Compound; Space group; System; Method; Remark; E − E(P2/m ordering) [meV per atom]
TiPtO4; Immm; -; LDA; doubtful: it includes the strain energy of another functional's geometry; 16.22
Mg3Y2Lu2Co2; C2/m, no. 12; C2/m order with 42% unlike pairs; PET-OMat-S (machine-learned potential); -; -8.066
PbCdSn2Se4; P-1; -; r2SCAN; -; -7.548
Rb4AuI2Cl; P-1; -; r2SCAN; -; 8.415